Crystal; System; Functional; Remark; Result
wurtzite Al0.75Sc0.25N:Zr with 6.25% cation-site substitution and 2.08% of cation sites vacant for charge compensation; single-domain (0001) epitaxial film, -3% biaxial strain, alloy modeled by one Al32Sc12Zr3N48 SQS; r2SCAN+rVV10; not checked against measurements; "piezoelectric modulus e33 1.86 C/m²; piezoelectric modulus e31 -0.77 C/m²; piezoelectric modulus e15 -0.46 C/m²; e31,eff of a substrate-clamped thin film -1.70 C/m²"
gas-phase dissociative electron attachment e⁻ + Nb(NtBu)H → Nb(NtBu)⁻ + H; -; B2GP-PLYP-D3(BJ)//ωB97X-D3(BJ); "not checked against measurements; spin-contaminated"; thermochemical threshold at 0 K 2.04 eV
gas-phase dissociative ionization e⁻ + ZrMe4 → ZrMe3⁺ + CH3 + 2 e⁻; -; PBE0-D3(BJ)//ωB97X-D3(BJ); not checked against measurements; thermochemical threshold at 0 K 9.39 eV
gas-phase dissociative electron attachment e⁻ + SnMe2(OH)2 → SnMe(OH)2⁻ + CH3; -; CCSD(T)//ωB97X-D3(BJ); not checked against measurements; thermochemical threshold at 0 K 0.61 eV
reaction Al(N(CH3)2)(Me-amd)* → Al(N(CH3)2)* + Me-amd* on Al-terminated θ-CuAl2(001); Me-amd: N,N'-dimethylacetamidinate; RPBE//rev-vdW-DF2; this method puts whole depositions too far uphill; Δ_rE for separately adsorbed species -0.67 eV
4H-SiC; point defect N_i, most favourable atomic arrangement for each defect charge; DD-r2SCAN; not checked against measurements; "relaxation volume in charge state 0 11.3 Å^3; strain derivative of the formation energy in charge state 0 under tensile biaxial strain in the (001) plane -338 meV/%; strain derivative of the defect formation energy for uniaxial stress along [100] (tensile strain positive), charge state 0, minimum over defect orientations -191 meV/%; dE_f/dε for uniaxial stress ∥ [100] (ε > 0 in tension, q = 0, max. over orientations) -22 meV/%"
ZnO(0001) (wurtzite, hydroxylated, 5.6 bridging OH/nm²); "O atom (bonded to H and C, and to Zn of the surface; donating an H bond to O) of intact adsorbed acetic acid, coverage = 0.92/nm2"; PBEsol ΔSCF on r2SCAN+rVV10 geometries; "not checked against measurements; the slab has an unscreened polarization field; at best metastable, as a reacted form is lower; a bond of the surface opens"; ΔBE(O 1s) vs. O bonded to H and C in AcOH(g) -4.65 eV
O interstitial in amorphous In-Ga-Zn-O (In:Ga:Zn = 4:1:1); E_F = E_CBM, μ = ½E(O2); r2SCAN; "a learned potential made the glass; not checked against measurements, and a related check on crystals missed"; "standard deviation of the formation energy over sites, charge state 0 0.26 eV; standard deviation of the formation energy over sites, charge state -2 0.36 eV"